Computed values

CrSi2-type TaGe₂, at 600 K / r2SCAN meta-GGA / cubic forces at classical thermal displacements percent of harmonic 19 / four phonon percent of heat carrying phonons scattering 10 / tunnelling percent of conductivity 5